Ca5Ag [P4/mmm], (110) facet, d_slab = 8.0 Å / r²SCAN / average nearest-neighbor distance ⟨d_NN⟩ 3.471 angstrom / z_max − z_min of the slab's atomic positions 5.494 angstrom / separation of the closest pair of atoms 3.049 angstrom
MgCd7O8 [P3m1], Cu at the Cd position (Cu_Cd) (site 1 of 3), dopant: Cu, 14.3% / SCAN+rVV10 / total magnetization of the cell 1.025 μB / largest single-site spin moment (m_max) 0.716 μB
ScZr3Ru4 [R-3m] / HSE06 / electronic density of states near the Fermi level (within about 0.4 eV) 0.233 states/eV per atom
MgYCu2 [Fm-3m], (110) surface, 7.0 Å film / r²SCAN / average nearest-neighbor distance ⟨d_NN⟩ 2.764 angstrom / z_max − z_min of the slab's atomic positions 4.804 angstrom / separation of the closest pair of atoms 2.711 angstrom
Mn2CuCoSe4 [P-42m] / WC (remark: doubtful) / magnetization M 0.7 μ_B/atom
Rb2MgCl2Br2 [I4/mmm] / HSE06 / calculated minimum vertical band gap 5.636 eV
NbNi2Al [P63/mmc], (11-20) facet, d_slab = 10.0 Å / HSE06 / work function 4.6 eV
LaPtGe2 [Cmcm], (001) facet, d_slab = 4.4 Å / r²SCAN / average nearest-neighbor distance ⟨d_NN⟩ 2.658 angstrom / z_max − z_min of the slab's atomic positions 2.486 angstrom / separation of the closest pair of atoms 2.478 angstrom
TiIrCo4 [F-43m], Fe at the Co position (Fe_Co), 1 in every 16 substituted / r²SCAN (remark: doubtful) / substitution energy -0.1 eV
CoPt [I41/amd] / GGA-PBEsol / electronic density of states near the Fermi level (within about 0.2 eV) 1.120 states/eV per atom / average band velocity magnitude at E_F 3.256 10⁵ m/s / spin polarization near the Fermi level -59.57 % / Hill shear modulus 101.5 GPa / Young's modulus (Voigt–Reuss–Hill average) 268.5 GPa / elastic constant C11 315.3 GPa; vs expt.: CoPt (phase not stated): Young's modulus 196.13 GPa (tempered after quenching, partly ordered)
Hf3RuCu2 [P4/mmm], (101) facet, d_slab = 9.1 Å / GGA-PBEsol / electronic density of states near the Fermi level (within about 0.2 eV) 1.010 states/eV per atom
Zr2AuAg [I4/mmm], Pt at the Au position (Pt_Au), 1 in every 8 substituted / HSE06 / substitution energy -1.0 eV
Ti2Sn3S4Se6 [Cm] / vdW-DF-cx / E_form -0.8 eV atom⁻¹
CaAl2Te4, (100) film, about 12 Å thick (on the ordered crystal's own axes) / HSE12 / valence band maximum below the vacuum level 6.2 eV
Pt2Pd4In [C2/m], (100) facet, d_slab = 8.6 Å / mBEEF / work function 4.9 eV
SrO2, (100)-oriented slab, with a thickness of about 10 Å / GGA-PBEsol / calculated E_gap 2.5 eV